Calculated properties

crystal; space group; system; method; result
La6ZnSi2(010) slab; Ama2; -; DFT-r2SCAN; workfunction 2.4 eV
Ba12Ir2Au5; Pm; -; DFT-r2SCAN; "D_calc 7.10 g/cm^3; E_compound − E_competing phases 74 meV atom⁻¹; atomisation energy per atom 3.39 eV per atom; N(EF) 0.58 per eV per atom"
Hf2AlN MAX phase; P63/mmc; (10-10) surface; DFT-r2SCAN; surface formation energy 1.7 J m-2
InAsTe3; P2_1/m; -; DFT-HSE06; calculated bandgap energy 0.2 eV
TiGe; Pnma; -; G0W0 from r2SCAN; "hot-electron lifetime at 2 eV (G0W0) 4.6 fs; G0W0 electron inelastic mean free path at 2 eV 0.8 nm; G0W0 electron inelastic mean free path at 5 eV 0.5 nm; τh at 2 eV (G₀W₀) 7.4 fs; hot-hole inelastic mean free path λh at 2 eV from one-shot GW 2.36 nm"
Sr4Ta2O9; P-3c1; -; r2SCANh; magnetization M 0.0 μ_B/atom
Ag2MgSiSe4; I-42m; -; r2SCAN+rVV10; bulk modulus K 57 GPa
RaNb7O9; P4/mmm; -; the bands' velocities (r2SCAN, with PBEsol's spin-orbit correction); unscreened plasma frequency ωp from the r²SCAN functional 2.87 eV